{"formula": "Al₁₀MoNi", "sg": "R-3, #148", "case": "Li on the Ni site, substitution level 1/4", "xc": "HSE", "density of states within about 0.4 eV of the Fermi energy [states/eV per atom]": 0.381}
{"formula": "IrZn2Ge", "sg": "P63/mmc", "case": "(0001) surface, 12.3 Å film", "xc": "rev-vdW-DF2", "remark": "doubtful: it includes the strain energy of another functional's geometry", "surface energy per unit area [J/m2]": 1.4}
{"formula": "Mn₂PtTi", "sg": "P4/mmm, #123", "case": "neutral Pt-site vacancy, 32-atom cell, chemical potentials of the pure elements", "xc": "r²SCAN+rVV10", "remark": "doubtful: it includes the strain energy of another functional's geometry", "formation energy [eV]": 4.0}
{"formula": "(0 1 0)-oriented C₅HfNb₂Ta₂ surface", "sg": "C2/m, #12", "case": "film 9.0 angstroms in thickness", "xc": "HSE", "remark": "doubtful: it includes the strain energy of another functional's geometry", "surface energy per unit area [J/m2]": 1.7}
{"formula": "Co₃IrNb₄Pb₄", "sg": "P-43m, #215", "xc": "SevenNet-0 (machine-learned potential)", "formation energy [eV per atom]": 0.1}
{"formula": "Ge₂LaRh", "sg": "Cmcm, #63", "xc": "vdW-DF2", "remark": "doubtful: it includes the strain energy of another functional's geometry", "formation energy [eV per atom]": -0.6}
{"formula": "(1 0 0)-oriented SbY₂ surface", "sg": "I4/mmm, #139", "case": "film 4.4 angstroms in thickness", "xc": "HISS+SOC", "remark": "doubtful: it includes the strain energy of another functional's geometry", "surface energy per unit area [J/m2]": 1.0}
{"formula": "strontium scandate", "sg": "Cmcm, #63", "case": "neutral Sc-site vacancy, 42-atom cell, chemical potentials of the pure elements", "xc": "BLYP", "remark": "doubtful: it includes the strain energy of another functional's geometry", "formation energy [eV]": 12.4}
{"formula": "(1 0 0)-oriented As₂CaLa₂ surface", "sg": "P4/mbm, #127", "case": "film 4.0 angstroms in thickness", "xc": "GGA-PBEsol", "density of states within about 0.2 eV of the Fermi energy [states/eV per atom]": 1.388}
{"formula": "D024 Pd₃Ti", "case": "Na on the Ti site (site 2 of 2), substitution level 1/12", "xc": "r²SCAN+SOC", "remark": "doubtful: it includes the strain energy of another functional's geometry", "substitutional energy [eV]": 1.4}
{"formula": "Li6NCl3", "sg": "P-3m1", "xc": "GGA-PBEsol", "electron band mass [m_e]": 0.46}
{"formula": "AuMnZn₆", "sg": "P4/mmm, #123", "case": "Pd on the Au site, substitution level 1/4", "xc": "vdW-DF-cx", "density of states within about 0.4 eV of the Fermi energy [states/eV per atom]": 0.343, "spin polarization near the Fermi level [%]": -19.83, "M_tot per cell [Bohr magnetons]": 12.44, "largest on-site spin moment [Bohr magnetons]": 3.093}